Simulation summary

CrTiHfN3 (Imm2), +1% biaxial strain in the (001) plane | BLYP | density of states within about 0.2 eV of the Fermi level: 0.380 states/eV per atom | spin polarisation near the Fermi level: -20.81 % | largest spin moment on one atom: 2.205 μB
AgCu2Ge (Pm, #6), -4.5% uniaxial strain along [010], other dimensions held | DFT-r2SCAN | density of states within about 0.2 eV of the Fermi level: 0.247 states/eV per atom | uniaxial stress, positive in tension: -9.383 GPa
NbMoN2 (P-3m1, #164), -1.5% biaxial strain in the (0001) plane | DFT-PBEsol | density of states within about 0.2 eV of the Fermi level: 0.442 states/eV per atom | energy relative to the unstrained cell: 10.78 meV/atom | mean in-plane stress, positive in tension: -10.95 GPa
Cu2AsCl (P3m1, #156) | DFT-PBE | density of states within about 0.2 eV of the Fermi level: 0.386 states/eV per atom | mean Fermi velocity: 4.794 10⁵ m/s
Co3Ag3Sb2 (P4mm) | DFT-r2SCAN | density of states within about 0.2 eV of the Fermi level: 0.529 states/eV per atom | spin polarisation near the Fermi level: -55.76 % | largest spin moment on one atom: 2.038 μB
IrPtSi2 (P21/m), -2.4% biaxial strain in the (001) plane | DFT-r2SCAN | density of states within about 0.2 eV of the Fermi level: 0.122 states/eV per atom
Cd5S2Se2Te (R-3m, #166) | DFT-PBEsol | density of states within about 0.2 eV of the Fermi level: 0.160 states/eV per atom
Ti2CuAl (Cmmm, #65), +2.4% uniaxial strain along [100] | rev-vdW-DF2 | density of states within about 0.2 eV of the Fermi level: 1.110 states/eV per atom | mean Fermi velocity: 2.808 10⁵ m/s
PbBi5 (P-62m, #189), at 3 GPa | DFT-PBEsol (remark: doubtful) | density of states within about 0.2 eV of the Fermi level: 0.535 states/eV per atom
ordered Ge0.75Sn0.25 (P-4m2, #115), -1.2% uniaxial strain along [110] | DFT-PBE | density of states within about 0.2 eV of the Fermi level: 0.063 states/eV per atom | energy relative to the unstrained cell: 0.843 meV/atom | uniaxial stress, positive in tension: -0.778 GPa
Fe2Co4InGe (R-3m, #166) | DFT-r2SCAN (remark: doubtful) | density of states within about 0.2 eV of the Fermi level: 0.231 states/eV per atom | spin polarisation near the Fermi level: 41.91 %
Co2GaAl (P4/mmm), +2% biaxial strain in the (110) plane | LAK | density of states within about 0.2 eV of the Fermi level: 0.446 states/eV per atom | mean Fermi velocity: 2.375 10⁵ m/s | energy relative to the unstrained cell: 11.54 meV/atom | mean in-plane stress, positive in tension: 7.398 GPa
NiCoO2 (R-3m, #166) | LAK (remark: doubtful) | density of states within about 0.2 eV of the Fermi level: 0.194 states/eV per atom | mean Fermi velocity: 4.276 10⁵ m/s
HfCrNO (R3m, #160) | DFT-PBE | density of states within about 0.2 eV of the Fermi level: 0.421 states/eV per atom | mean Fermi velocity: 2.539 10⁵ m/s | spin polarisation near the Fermi level: -87.55 % | largest spin moment on one atom: 1.238 μB
Pt2ZnAg (P4/mmm, #123), -3% biaxial strain in the (001) plane, other dimensions held | DFT-PBE | density of states within about 0.2 eV of the Fermi level: 0.509 states/eV per atom | energy relative to the unstrained cell: 36.32 meV/atom | mean in-plane stress, positive in tension: -13.06 GPa
La2RuVO6 (P4/mmm, #123) | DFT-PBE (remark: doubtful) | density of states within about 0.2 eV of the Fermi level: 0.479 states/eV per atom | largest spin moment on one atom: 1.302 μB